Calculated properties

Crystal, Symmetry, System, Functional, Heat of formation [eV/atom]
1T-HfS₂, #164, treated as non-magnetic, rev-vdW-DF2, -1.64
NaCl-type PaAs, -, -, r2SCAN meta-GGA, -1.21
monoclinic Sc₃₀NS₄₂, #6, treated as non-magnetic, r2SCAN meta-GGA, -2.12
orthorhombic Ba₂SrO₃ (barium strontium oxide), #71, -, r2SCAN0, -2.80
cubic Cu₆₃In intermetallic, #225, treated as non-magnetic, r2SCAN meta-GGA, 0.01
rhombohedral Sb₂Te₂S, #166, -, optB86b-vdW, -0.19
monoclinic Ba₃BiO₆ (barium bismuth oxide), #14, -, r2SCAN meta-GGA, -2.13
orthorhombic Ti₂Ge₃ (titanium germanide), #64, -, r2SCAN meta-GGA, -0.41
In3GaN4, P63mc, -, r2SCAN meta-GGA, -0.22
monoclinic BaSiSe₃, #12, -, r2SCAN+rVV10, -1.33
triclinic Cr₁₅Ca₁₆SeO₄₈, #2, -, r2SCAN+U, -2.60
Cu3ScO6, P-3m1, -, r2SCAN meta-GGA, -1.32